DFT results

With GLLB-SC, we obtain for monoclinic As1 Ga5 P4 (Cm) a hole effective mass (harmonic mean over directions) of 0.222 mₑ. Calculations on orthorhombic C1 N2 Nb1 Zr2 (Imm2) with r2SCAN meta-GGA yield an a of 3.231 Å, a lattice parameter b of 4.560 Å, a unit-cell parameter c of 9.697 Å, a D_calc of 7.331 g/cm3, an average nearest-neighbor distance of 2.247 Å and a minimum distance between any two atoms of 2.202 Å. With optB88-vdW, we obtain for tetragonal titanium zirconium nitride TiZrN₂ (110) (P4/mmm) (4.4 Å film) an electron work function of 2.8 eV. Calculations on trigonal Se2 Sn3 Te1 (112̄0) (P3̄m1) (8.7 Å film) with HSE06@PBE yield an EA of 3.6 eV. With SevenNet-l3i5 (machine-learned potential), we obtain for orthorhombic zirconium titanium silicide ZrTiSi₄ (Amm2) a volume per atom of 16 Å^3/atom. With r2SCAN meta-GGA, we obtain for orthorhombic tantalum niobium carbide Ta₃NbC₄ (Cmmm) an a of 6.313 Å, a lattice parameter b of 8.946 Å and a unit-cell parameter c of 3.157 Å. Calculations on rhombohedral scandium aluminum bromide ScAlBr₆ (R3̄) with MS2 (remark: doubtful: it includes the strain energy of another functional's geometry) yield a ΔHf of -1.5 eV/atom. With DFT (PBEsol), we obtain for Sn substituting for In in AuAgIn (F-43m) (1 in 8) a substitution energy E_sub of -0.1 eV. With vdW-DF-cx, we obtain for orthorhombic zirconium titanium nitride ZrTi₃N₄ (Cmmm) a density of states within about 0.4 eV of the Fermi energy of 0.413 states/eV per atom. Calculations on S-site As (As_S) (site 4 of 4) in triclinic Mo1 Re1 S2 Se2 (P1) (1 in 8) with r2SCAN+rVV10 yield a density of states within about 0.4 eV of the Fermi energy of 0.316 states/eV per atom. Calculations on HfTi3O8 (Cm) with HSE06 hybrid DFT yield a theoretical width of the largest electronic gap close to EF of 4.484 eV and a theoretical E_gap (HOMO-LUMO) of 4.484 eV. Calculations on a neutral N vacancy (site 4 of 4) in Sc7InN8 (Cmmm) (32-atom cell) with DFT (PBE) yield an average nearest-neighbor outward relaxation at the defect site of 0.076 Å and a largest host-atom relaxation distance of 0.109 Å.